Task: estimate the DFT-r2SCAN result for V₃Sn intermetallic [Cmcm].
Answer: net magnetic moment μ 0.14 Bohr magnetons per atom

Q: What does DFT (LDA) give for praseodymium neodymium antimonide (PrNdSb₄) [C2/m]?
A: The formation energy per atom is -0.86 eV/atom.

Task: estimate the DFT-r2SCAN result for the (0 1 0) face of magnesium zinc selenide (Mg₃ZnSe₄) [Pmn2₁].
Answer: valence band maximum below the vacuum level 6.40 eV

Q: What does DFT-r2SCAN give for alpha-BIBO [C2]?
A: The G is 32 GPa and the E-modulus is 79 GPa.

Task: estimate the DFT-PBEsol result for the (111) surface of half-Heusler MgPdSb [F-43m].
Answer: E_surf 0.93 J/m2

Q: What does r²SCAN with independent particles and HSE06's gap, where absorption reaches 1 per μm give for perovskite calcium metastannate (remark: by direct transitions alone, 0.23 eV above the indirect gap)?
A: The optical absorption edge taken at α = 1 μm⁻¹ is 4.46 eV.

Q: What does DFT-r2SCAN give for titanium vanadium oxide (Ti₆VO₁₂) [R3̄]?
A: The calculated band gap is 0.00 eV.

Task: estimate the DFT-PBEsol result for MgIr₂ intermetallic [P6₃/mmc].
Answer: density 14.12 g/cm³, formation energy with respect to competing phases 30 meV per atom and DOS at EF 0.77 per eV per atom